At the PBEsol on HSE06 geometries level, a native Hf interstitial in baddeleyite-type HfO<sub>2</sub> (charge +1, spin 1/2, about C1 symmetry, nucleus: Hf with 7 O at 2.11 to 2.26 Å and 1 Hf at 2.72 Å, 2.72 Å from the atom with the most spin) (remark: hardly checked against measurements for such a metal; the orbital term is left out, and may be large; the isotropic part lacks core polarization) shows an A<sub>iso</sub>(¹⁷⁷Hf) of 65.8 MHz and an axial part (A∥ − A<sub>iso</sub>)/2 of the ¹⁷⁷Hf hyperfine tensor of 11.2 MHz.

At the DD-PBE0 on HSE06 geometries level, a pair made of an O monovacancy and interstitial H in HfSiO<sub>4</sub> (space group I4<sub>1</sub>/amd) (charge -2, spin 1/2, about C1 symmetry, nucleus: Hf with 1 H at 1.86 Å and 6 O at 2.20 to 2.64 Å, with the most spin) (remark: hardly checked against measurements for such a metal; the orbital term is left out, and may be large; the isotropic part lacks core polarization) shows an A<sub>iso</sub>(¹⁷⁷Hf) of -42.0 MHz and an axial part (A∥ − A<sub>iso</sub>)/2 of the ¹⁷⁷Hf hyperfine tensor of -9.39 MHz.

At the DD-PBE0 on HSE06 geometries level, a substitutional N impurity at the O site in HfZrO<sub>4</sub> (space group Pc) (polar orthorhombic phase, Hf and Zr in alternate (001) planes, charge +2, spin 1/2, on the O site with 2 Hf and 1 Zr at a mean 2.11 Å, about C1 symmetry, nucleus: Hf with 6 O at 1.99 to 2.29 Å and 1 N at 2.10 Å, 2.1 Å from the atom with the most spin) (remark: the isotropic part lacks core polarization) shows an A<sub>iso</sub>(¹⁷⁷Hf) of -15.1 MHz and an axial part (A∥ − A<sub>iso</sub>)/2 of the ¹⁷⁷Hf hyperfine tensor of 2.00 MHz.